Computed values

- Sc5As4Se [Immm, orthorhombic], neutral scandium vacancy (VSc) (site 2 of 3), 30-atom cell, from the pure elements: MACE-MPA-0 (machine-learned potential) formation enthalpy 3.9 eV
- Sn3Ge4Si5 [P1, triclinic], neutral germanium vacancy (VGe) (site 1 of 4), 24-atom cell, from the pure elements: DFT (PBEsol) formation enthalpy 1.2 eV
- BaGa2Se2Te2 [Cccm, orthorhombic], neutral tellurium vacancy (VTe), 42-atom cell, from the pure elements: PET-MAD-S 1.6 (machine-learned potential) formation enthalpy 2.6 eV
- CsRb3K2Bi2 [P3m1], neutral K-on-Rb antisite (next to 4 Bi, 1 Cs, 3 K and 3 Rb), 32-atom cell, from the pure elements: DFT (r2SCAN) formation enthalpy 0.0 eV